DFT results

According to PBE, InSbTe3 (Cc, No. 9) has a ΔEf of -0.13 eV per atom. According to PBE, LuScTa2O8 (P2) (remark: doubtful: it includes the strain energy of another functional's geometry) has a ΔEf of -3.26 eV per atom. At the PET-OMAD-S (machine-learned potential) level, orthorhombic germanium(II) sulfide (remark: doubtful: it includes the strain energy of another functional's geometry) shows a ΔEf of -0.28 eV per atom. As measured, GeS (Pnma) has a formation enthalpy of -69 kJ/mol (298 K). At the LDA level, MnFePt (P3m1) shows a ΔEf of 0.01 eV per atom. According to rev-vdW-DF2, SnCuO2 (P4mm, No. 99) has a ΔEf of -0.96 eV per atom. At the MACE-MPA-0+D3(BJ) (machine-learned potential) level, AsSb3SeTe5 (Cm, No. 8) shows a ΔEf of -0.07 eV per atom. According to PBE, Be3MnAu3Cd (R3) (remark: doubtful: it includes the strain energy of another functional's geometry) has a ΔEf of 0.04 eV per atom. At the PW91 level, Au2In2O3S3 (C2, No. 5) (remark: doubtful: it includes the strain energy of another functional's geometry) shows a ΔEf of -0.52 eV per atom. At the PBE level, NbTa3N4 (C2/c, No. 15) (remark: doubtful: it includes the strain energy of another functional's geometry) shows a ΔEf of -1.07 eV per atom. According to r2SCAN, TiVC2 (P-6m2, No. 187) has a ΔEf of -0.66 eV per atom. According to PBE, AlWTa (P-6m2, No. 187) has a ΔEf of 0.19 eV per atom. According to SCAN, PbMgO2 (Amm2, No. 38) (remark: doubtful: it includes the strain energy of another functional's geometry) has a ΔEf of -1.78 eV per atom. According to PBEsol, CaCu3Zn2 (Cmmm) (remark: doubtful: it includes the strain energy of another functional's geometry) has a ΔEf of -0.18 eV per atom. At the PBE level, Mg3B2Se6 (Pnnm, No. 58) shows a ΔEf of -0.67 eV per atom. According to PBE, Li4GeSiS6 (Cm, No. 8) has a ΔEf of -0.99 eV per atom. At the PET-MAD-S 1.6 (machine-learned potential) level, NbZrGe2 (Immm, No. 71) shows a ΔEf of -0.42 eV per atom. At the PBE level, VZrHf2 (Imm2, No. 44) shows a ΔEf of 0.13 eV per atom. According to MACE-MPA-0 (machine-learned potential), HfSnPb2O6 (P4/mmm, No. 123) has a ΔEf of -2.11 eV per atom. According to r2SCAN, copper(II) metasilicate (Pmn21, No. 31) (remark: doubtful: it relaxed to a cell whose proportions differ from the given one's by over 8%) has a ΔEf of -1.83 eV per atom. According to PET-OMat-S (machine-learned potential), carborundum (Cm, No. 8) has a ΔEf of 0.45 eV per atom. In the lab, SiC (cubic, beta, F-43m) shows a formation enthalpy of -65.3 kJ/mol (298.15 K). At the PBE level, VMn2Al (P42/mmc) (remark: doubtful) shows a ΔEf of -0.30 eV per atom. According to PET-MAD-S 1.6 (machine-learned potential), GaAuBa2Br8 (P4mm, No. 99) (remark: doubtful: it includes the strain energy of another functional's geometry) has a ΔEf of -1.53 eV per atom. At the SevenNet-0 (machine-learned potential) level, Ru4Nb3Ti (P4/mmm, No. 123) shows a ΔEf of -0.36 eV per atom. According to r2SCAN+D3(BJ), In2PAs (P-4m2) has a ΔEf of -0.36 eV per atom.